DFT results

We ran r2SCAN+rVV10 shifted to the HSE06 gap on triclinic C₅H₁₁Cl₂O₃V (P-1, #2) and found that its refractive index at 589 nm for light polarized at 11° to a is 1.75, its refractive index at 589 nm at 36° to the c axis is 1.84 and its 589 nm refractive index along an indicatrix axis inclined at 26° to b is 1.87.

When triclinic C₁₆H₂₄Cl₂N₂O₄ (P-1, #2) is calculated with r2SCAN+rVV10 shifted to the HSE06 gap, the refractive index at 589 nm at 40° to the c axis is 1.60, the refractive index at 589 nm for light polarized at 49° to a is 1.79 and the 589 nm refractive index along an indicatrix axis inclined at 33° to b is 2.09.

When rhombohedral TiY₃K₃Se₈ (R-3m, #166) is calculated with r2SCAN+rVV10 shifted to the HSE06 gap, the ordinary-ray index of refraction at a wavelength of 589 nm is 2.90 and the n (E ∥ c, λ = 589 nm) is 2.53.

When monoclinic CuBS₂ (P2₁, #4) is calculated with r2SCAN shifted to the HSE06 gap, the n (E ∥ b, λ = 589 nm) is 3.13, the refractive index at 589 nm for light polarized at 12° to a is 3.25 and the refractive index at 589 nm at 14° to the c axis is 3.73.

When trigonal beryllium perrhenate (P-3m1, #164) is calculated with r2SCAN+rVV10 shifted to the HSE06 gap, the ordinary-ray index of refraction at a wavelength of 589 nm is 2.06 and the n (E ∥ c, λ = 589 nm) is 2.08.

When tetragonal FeCuKS₂ (I-4m2, #119) is calculated with r2SCAN shifted to the HSE06 gap, the ordinary-ray index of refraction at a wavelength of 589 nm is 2.47 and the n (E ∥ c, λ = 589 nm) is 2.26.

We ran r2SCAN shifted to the HSE06 gap on Ba2ZrTiN4 (P4mm) and found that its ordinary-ray index of refraction at a wavelength of 589 nm is 2.76 and its n (E ∥ c, λ = 589 nm) is 2.84.

We ran r2SCAN+rVV10 shifted to the HSE06 gap on C5H7ClN2NiO4 (Pna21) and found that its n (E ∥ a, λ = 589 nm) is 1.82, its n (E ∥ b, λ = 589 nm) is 1.79 and its n (E ∥ c, λ = 589 nm) is 1.65.

When monoclinic KGeAsSe₃ (P2₁/m, #11) is calculated with r2SCAN+rVV10 shifted to the HSE06 gap, the refractive index at 589 nm for light polarized at 35° to a is 3.22, the n (E ∥ b, λ = 589 nm) is 3.92 and the refractive index at 589 nm at 55° to the c axis is 4.31.

When orthorhombic FeLaBaO₄ (Pnma, #62) is calculated with r2SCAN+U shifted to the HSE06 gap, the n (E ∥ a, λ = 589 nm) is 2.12, the n (E ∥ b, λ = 589 nm) is 2.14 and the n (E ∥ c, λ = 589 nm) is 2.16.

We ran r2SCAN+rVV10 shifted to the HSE06 gap on BiSiSe3 (R-3) and found that its ordinary-ray index of refraction at a wavelength of 589 nm is 4.09 and its n (E ∥ c, λ = 589 nm) is 3.68.

We ran r2SCAN+rVV10 shifted to the HSE06 gap on RbNdSe2 (R-3m) and found that its ordinary-ray index of refraction at a wavelength of 589 nm is 2.48 and its n (E ∥ c, λ = 589 nm) is 2.31.